DFT results

formula & space group & system & method & remark & result & experiment \\
\hline
orthorhombic Nb$_2$WMoSe$_8$ & Pmm2, #25 & -1% equibiaxial strain in (010) & r2SCAN+D3(BJ) & - & calculated band gap 0.0 eV & - \\
carbon & - & ultrathin sheet, strained +1% along both in-plane axes & LDA & - & work function 4.7 eV & - \\
monoclinic HfTi$_3$Si$_3$Ge & Pm, #6 & +1% [001] uniaxial strain & rev-vdW-DF2 & - & density of states within about 0.2 eV of the Fermi level 0.318 states/eV per atom & - \\
Ga2PSb & R3m & - & PET-MAD-S 1.6 (machine-learned potential) & - & volume 24 Å³ per atom & - \\
orthorhombic Ag$_3$In$_3$SnSb & Pmm2, #25 & - & MACE-MPA-0 (machine-learned potential) & without LO-TO splitting & highest zone-center phonon frequency 135 cm⁻¹ & - \\
tetragonal MnFe$_7$N$_2$ & P4/mmm, #123 & - & r²SCAN & doubtful: it includes the strain energy of another functional's geometry & formation energy -0.1 eV per atom & - \\
HfW2TiSi4 & Pm & -1% biaxial strain in the (001) plane & GGA-PBEsol & - & longest distance from Ti to its first shell of neighbours 2.700 Å; strain normal to the (001) plane 0.984 % & - \\
orthorhombic TiMo & Cmmm, #65 & - & GGA-PBEsol & - & longest distance from Mo to its first shell of neighbours 3.141 Å & - \\
monoclinic HfZr$_2$TiN$_4$ & P2/m, #10 & +1.2% equibiaxial strain in (001) & r²SCAN & - & density of states within about 0.2 eV of the Fermi level 0.381 states/eV per atom; energy relative to the unstrained cell 4.470 meV/atom; mean in-plane stress, positive in tension 5.391 GPa & - \\
cubic Mo$_2$Co & Fm-3m, #225 & - & WC & not the ground state & density of states within about 0.2 eV of the Fermi level 1.302 states/eV per atom; mean Fermi velocity 3.347 10⁵ m/s & - \\
wurtzite aluminum arsenide & - & - & GW (G0W0 from PBE) & - & calculated smallest direct gap 2.440 eV & AlAs (cubic, F-43m): smallest direct gap = 2.95 eV \\
hexagonal Hg$_3$AsSe$_4$I & P6$_3$mc, #186 & - & HSE06@PBE & - & calculated smallest direct gap 2.029 eV & - \\